DFT results

[DFT (LDA)] In5Se (Cm), (010)-oriented surface, film 7.7 angstroms in thickness (remark: doubtful: the cells may differ in a second way, such as a distortion that only some of them made, so their differences needn't come from the stated change): density of electronic states g(E) within roughly 0.2 eV on either side of the Fermi level = 0.311 states/eV per atom
[TM] Rh3Ta (P6_3/mmc): density of electronic states g(E) within roughly 0.2 eV on either side of the Fermi level = 0.662 states/eV per atom
[MS0] Ga5Rh6Sc (Cmmm), (010)-oriented surface, film 12.8 angstroms in thickness: density of electronic states g(E) within roughly 0.2 eV on either side of the Fermi level = 0.398 states/eV per atom
[DFT-HSE06] Y4BiTe3 (I4/mmm), (100) surface, 12.2 Å film: density of electronic states g(E) within roughly 0.2 eV on either side of the Fermi level = 0.428 states/eV per atom
[HSE12s] Mo5Ta2 (R-3m): density of electronic states g(E) within roughly 0.2 eV on either side of the Fermi level = 0.351 states/eV per atom
[DFT-PBEsol] GaHfV, (100)-oriented film, ≈9-Å-thick layer, indices in the ordered crystal's lattice basis: density of electronic states g(E) within roughly 0.2 eV on either side of the Fermi level = 1.078 states/eV per atom
[DFT-PBEsol] AuMgSr (Pnma), (001)-oriented surface, film 17.8 angstroms in thickness: density of electronic states g(E) within roughly 0.2 eV on either side of the Fermi level = 0.572 states/eV per atom
[HSEsol] Sc5Sb4S (I4/mmm): density of electronic states g(E) within roughly 0.2 eV on either side of the Fermi level = 0.211 states/eV per atom